Formula, Symmetry, System, Theory, Remark, Result
(010)-oriented monoclinic B₂Ba₂MnO₆ surface, "C2/m, No. 12", thickness t = 8.0 Å, DFT-PBEsol, not the ground state, largest local spin magnetic moment μ_spin 4.230 μB
tetragonal BeAl₂Te₄ (beryllium aluminum telluride), "I4̄, No. 82", "V_Al⁰ center (site 2 of 2), periodic cell with 35 atoms", DSH, -, total magnetic moment per cell 1 μB; largest local spin magnetic moment μ_spin 0.173 μB
tetragonal CCr₂La₂Si₂, "I4/mmm, No. 139", -, DFT-HSE06, -, calculated bandgap 0.0 eV
monoclinic Pb₄Se₂Sn₃Te₅, "Cm, No. 8", "V_Te⁰ center (site 3 of 5), 42-atom host supercell, chemical potentials taken from the elemental phases", DFT-r2SCAN, doubtful: it includes the strain energy of another functional's geometry, ΔEf 2.2 eV
hexagonal LaPtAs (lanthanum platinum arsenide), "P6₃/mmc, No. 194", -, DFT-PBEsol, -, density of electronic states g(E) within roughly 0.4 eV on either side of the Fermi level 0.378 states/eV per atom
SnAl4O7, Pmn21, "Bi substituting for Sn, 1 in 4", DFT-HSE06, doubtful: two programs disagree under PBEsol, largest local spin magnetic moment μ_spin 0.184 μB
orthorhombic Zr₃AlN (zirconium aluminum nitride), "Cmcm, No. 63", "Ti_Zr center (14-fold site), substitution level 1/18", r2SCAN+SOC, -, density of electronic states g(E) within roughly 0.4 eV on either side of the Fermi level 0.566 states/eV per atom
Rh2CuSi, P4/mmm, -, r2SCAN+SOC, -, density of electronic states g(E) within roughly 0.4 eV on either side of the Fermi level 0.441 states/eV per atom
Mo2Si3Ge, Amm2, "(010) surface, 4.6 Å film", MACE-MPA-0 (machine-learned potential), -, surface energy γ 1.8 J/m^2
tetragonal ordered LiAl₀.₅Ga₀.₅Te₂, "I4̄, No. 82", -, DFT-PBEsol, -, harmonic mean of the directional hole effective masses 0.378 m_e; shear modulus (VRH average) 12.33 GPa; polycrystalline Young's modulus (Hill) 32.50 GPa; frequency of the highest optical mode at Γ in the computed cell 323.7 1/cm; enthalpy of mixing ΔH_mix from the I4̄2d end members LiGaTe₂ and LiAlTe₂ 0.737 meV/atom; Poisson's ratio (Hill) 0.318
ZrSnS4, P21, "(100) surface, 6.2 Å film", HSE12, -, calculated bandgap 2.8 eV
monoclinic ordered Mg₀.₂₅Cd₀.₅Hg₀.₂₅Te, "Pm, No. 6", "Mgᵢ⁰ center, 32-atom host supercell, chemical potentials taken from the elemental phases", PBEsol+D3(BJ), doubtful: it includes the strain energy of another functional's geometry, ΔEf -0.8 eV
orthorhombic Y₃CuO (yttrium copper oxide), "Cmcm, No. 63", -, DFT-PBEsol, -, density of electronic states g(E) within roughly 0.4 eV on either side of the Fermi level 0.775 states/eV per atom; shear modulus (VRH average) 42.37 GPa; polycrystalline Young's modulus (Hill) 109.0 GPa; Poisson's ratio (Hill) 0.287; vL (polycrystal) 4.918 km s⁻¹; transverse wave speed cT in a polycrystalline solid 2.689 km s⁻¹
Ag2CdP2S6, C2/c, "sheet, 1 layer", rVV10, doubtful, harmonic mean of the directional hole effective masses 0.521 m_e
hexagonal BaCeN₂ (barium cerium nitride), "P6₃/mmc, No. 194", -, SG4, -, calculated bandgap 0.5 eV
FeAuZn, P4/nmm, "Mo substituting for Fe, 1 in 8", DFT-PBEsol, -, density of electronic states g(E) within roughly 0.4 eV on either side of the Fermi level 0.561 states/eV per atom; spin polarisation in the vicinity of the Fermi level -2.25 %; largest local spin magnetic moment μ_spin 2.010 μB
cubic intermetallic HfFe₅, "F4̄3m, No. 216", -, DFT-PBEsol, -, density of electronic states g(E) within roughly 0.4 eV on either side of the Fermi level 0.934 states/eV per atom; spin polarisation in the vicinity of the Fermi level -24.10 %; largest local spin magnetic moment μ_spin 2.819 μB
Ti4Sn2CP, P-3m1, "Si substituting for C, 1 in 4", DFT-PBEsol, -, substitutional energy 1.8 eV
NaCl-type hafnium(IV) carbide, -, "Na_Hf center, substitution level 1/16", DFT-HSE06, -, substitutional energy 8.2 eV
(110)-oriented cubic intermetallic MgAgSn surface, "F4̄3m, No. 216", thickness t = 18.2 Å, DFT-PBEsol, -, surface energy γ 0.9 J/m^2
stannite-type Cu₂HgSnTe₄, -, "In_Cu center, substitution level 1/8", DFT (LDA), doubtful: it includes the strain energy of another functional's geometry, substitutional energy 0.5 eV
orthorhombic Ca₄MgS₅ (calcium magnesium sulfide), "Immm, No. 71", -, DD-r2SCANH, -, calculated widest band gap in the vicinity of the Fermi level 4.116 eV; calculated occupied-unoccupied gap 4.116 eV
Pd2B, Pnnm, "(001) surface, 7.8 Å film", DFT-r2SCAN, -, workfunction 5.0 eV
tetragonal intermetallic Ca₃Cu₂, "P4/mbm, No. 127", "Na_Ca center (6-fold site), substitution level 1/18", r2SCAN+SOC, -, density of electronic states g(E) within roughly 0.4 eV on either side of the Fermi level 0.627 states/eV per atom